Q: What does r2SCAN give for trigonal Pd6S (space group P-31c)?
A: The elastic tensor component C11 is 215 GPa, the elastic tensor component C12 is 140 GPa, the elastic tensor component C13 is 130 GPa, the elastic tensor component C33 is 170 GPa, the elastic tensor component C44 is 44.1 GPa and the elastic tensor component C15 is -26.0 GPa.